compound, case, method, remark, result
Mo growth on Mo(110) by thermal ALD with sequential exposures to MoO2(acetylacetonate)2 and B2H6, "doses: 10 Pa for 2 s then 100 Pa for 10 s, with 5 s purges, acac: acetylacetonate", a mean-field microkinetic model on r2SCAN+rVV10//rev-vdW-DF2 (worse than guessing on published processes), "this model missed its lab check; the model has no sink for the precursor's carbon, so any that stays limits growth; no growth of Mo, with solid B favoured; that may be false, as this functional puts deposition too far uphill", net Mo deposition per ALD cycle at 200 °C 0.00 atoms/nm²; net Mo deposition per ALD cycle at 300 °C 0.00 atoms/nm²; net Mo deposition per ALD cycle at 400 °C 0.00 atoms/nm²
"MoSi2 film grown by thermal ALD from successive MoBr4, SiHCl3 and H2 exposures, in that order, on Si-terminated tetragonal-phase MoSi2(112)", "doses: 10 Pa for 2 s then 100 Pa for 10 s then 100 Pa for 10 s, with 5 s purges", a mean-field microkinetic model on optB88-vdW//rev-vdW-DF2 (worse than guessing on published processes), "this model missed its lab check; growth from the precursor alone may be false; self-limited growth, off the film's composition", net Mo deposition per ALD cycle at 400 °C 0.70 atoms/nm²; net Si deposition per ALD cycle at 400 °C 0.00 atoms/nm²
three-step thermal Mo3Si ALD on Si-terminated Mo3Si(110) (pulse sequence Mo(N(CH3)2)4 → SiHCl3 → H2), "doses: 10 Pa for 2 s then 100 Pa for 10 s then 100 Pa for 10 s, with 5 s purges", a mean-field microkinetic model on optB88-vdW//rev-vdW-DF2 (worse than guessing on published processes), "this model missed its lab check; growth from the precursor alone may be false; the model has no sink for the precursor's carbon, so any that stays limits growth; some by-products' volatility is assumed; saturation is unsure, as dense layers rebuild the surface; unlimited, CVD-like growth from an endless supply of gas, with solid C favoured; the precursor alone deposits more if its residues can form a compound", net Mo deposition per ALD cycle at 100 °C 0.56 atoms/nm²; net Si deposition per ALD cycle at 100 °C 0.24 atoms/nm²